Calculated properties

| formula | space group | system | theory | fraction of the ballistic conductance carried by layer 1 from the top [%] | fraction of the ballistic conductance carried by layer 2 from the top [%] | fraction of the ballistic conductance carried by layer 3 from the top [%] | fraction of the ballistic conductance carried by layer 4 from the top [%] | fraction of the ballistic conductance carried by layer 5 from the top [%] | fraction of the ballistic conductance carried by layer 6 from the top [%] |
|---|---|---|---|---|---|---|---|---|---|
| Mo | Im-3m | free-standing 2.9 nm thick (110) film, 13 atomic layers, 300 K, current along [1-1-1], by projection on atomic spheres | r2SCAN meta-GGA | 12.1 | 6.4 | 6.9 | 7.0 | 6.9 | 7.2 |